| Formula | Symmetry | Case | Functional | Minimum C-Ni distance [Å] | Minimum C-Al distance [Å] | Distance from C to the nearest ideal Ni lattice site [Å] |
|---|---|---|---|---|---|---|
| nickel monoaluminide | Pm3̄m, cubic | interstitial C (Cᵢ), lowest-energy site, C coordinated by 2 Ni and 4 Al | r²SCAN | 1.79 | 2.04 | 1.43 |